First-principles data

r2SCAN predicts that alpha-quartz SiO2 (P3221) (remark: doubtful: it includes the strain energy of another functional's geometry) has a total energy with respect to the Ima2 structure of -15.67 meV per atom.